layered lithium cobaltate, +2.4% isotropic strain within the (0001) plane by PET-OMat-S (machine-learned potential) -> strain-induced change in total energy 10.73 meV atom⁻¹, avg. in-plane stress (+ = tension) 8.651 GPa
fluorite-type platinum dialuminide in Fm-3m, no. 225, +3% isotropic strain within the (110) plane by GGA-PBEsol (remark: doubtful) -> strain-induced change in total energy 13.40 meV atom⁻¹
osbornite (titanium mononitride), uniaxial [111] strain of +0.8% by GFN1-xTB (tight binding) -> strain-induced change in total energy 0.591 meV atom⁻¹, axial stress under uniaxial loading (tensile positive) 2.149 GPa
B1 magnesium sulphide, uniaxial [110] strain of -3% by r²SCAN -> strain-induced change in total energy 7.460 meV atom⁻¹, axial stress under uniaxial loading (tensile positive) -4.677 GPa
lanthanum oxyselenide (La2O2Se) in P-3m1, no. 164, uniaxial [0001] strain of +0.75% by PET-MAD-S 1.6 (machine-learned potential) -> strain-induced change in total energy 0.360 meV atom⁻¹, axial stress under uniaxial loading (tensile positive) 0.747 GPa
wurtzite AlN in P63mc, +4.5% biaxial strain in the (0001) plane, other dimensions held by PET-OMAD-S (machine-learned potential) -> strain-induced change in total energy 59.84 meV atom⁻¹, avg. in-plane stress (+ = tension) 18.47 GPa
beta-lithium aluminide in Fd-3m, no. 227, uniaxial [110] strain of -2% by PET-OMat-S (machine-learned potential) -> strain-induced change in total energy 1.620 meV atom⁻¹, axial stress under uniaxial loading (tensile positive) -1.632 GPa
antifluorite rubidium sulphide in Fm-3m, no. 225, uniaxial [001] strain of +0.75% by r²SCAN -> strain-induced change in total energy 0.146 meV atom⁻¹, axial stress under uniaxial loading (tensile positive) 0.180 GPa